DFT results

diffusion of the pair of substitutional Ag and a vacancy on Si sites along the (211) twin boundary in C11b MoSi2 by DFT-PBEsol (remark: not checked against measurements; may be too low, as the bulk's cell is small) → segregation energy from the same defect in bulk MoSi2 (negative if bound) -3.30 eV
diffusion of the Mo self-interstitial along the coincidence interface of tetragonal MoSi2(110) with bcc Ta(110), matched at 3:7 surface cells, rotated by 24.7°, Ta strained by 1.4% and -3.1% by RPBE (remark: the same calculation in r2SCAN missed its lab check; an idealized interface; metastable, as the host can rebuild around the defect; the defect's lowest form includes an antisite, and might come apart) → segregation energy from the same defect in bulk MoSi2 (negative if bound) -3.02 eV
diffusion of the interstitial B along the coincidence interface of tetragonal MoSi2(110) with Ti-terminated TiN(111), matched at 4:9 surface cells, rotated by 0.1°, TiN strained by 0.9% and 0.6% by DFT-r2SCAN (remark: this method missed its lab check; an idealized interface) → segregation energy from the same defect in bulk MoSi2 (negative if bound) -1.53 eV
diffusion of the interstitial N along the coincidence interface of tetragonal MoSi2(110) with Ru(0001), matched at 7:19 surface cells, rotated by 4.2°, Ru strained by 1.6% and 1.3% by RPBE (remark: the same calculation in r2SCAN missed its lab check; an idealized interface) → segregation energy from the same defect in bulk MoSi2 (negative if bound) -2.19 eV
diffusion of the Si self-interstitial along the coincidence interface of tetragonal MoSi2(110) with N-terminated wurtzite AlN(000-1), matched at 4:9 surface cells, rotated by 0.1°, AlN strained by -2.8% and -3.1% by RPBE (remark: the same calculation in r2SCAN missed its lab check; an idealized interface) → segregation energy from the same defect in bulk MoSi2 (negative if bound) -4.61 eV
diffusion of the Si self-interstitial along the coincidence interface of tetragonal MoSi2(110) with N-terminated WC-type TaN(0001), matched at 4:9 surface cells, rotated by 0.1°, TaN strained by 2.8% and 2.5% by DFT-r2SCAN (remark: this method missed its lab check; an idealized interface) → segregation energy from the same defect in bulk MoSi2 (negative if bound) -5.96 eV
diffusion of the Si self-interstitial along the coincidence interface of tetragonal MoSi2(110) with β-Si3N4(0001), matched at 3:1 surface cells, rotated by 29.9°, Si3N4 strained by 3.1% and 2.8% by DFT-r2SCAN (remark: this method missed its lab check; an idealized interface) → segregation energy from the same defect in bulk MoSi2 (negative if bound) -5.55 eV
diffusion of the Si self-interstitial along the coincidence interface of tetragonal MoSi2(110) with Ti(0001), matched at 4:9 surface cells, rotated by 0.1°, Ti strained by 2.8% and 2.5% by DFT-PBEsol (remark: the same calculation in r2SCAN missed its lab check; an idealized interface; metastable, as the host can rebuild around the defect; the defect probably lies lower away from the interface) → segregation energy from the same defect in bulk MoSi2 (negative if bound) -4.67 eV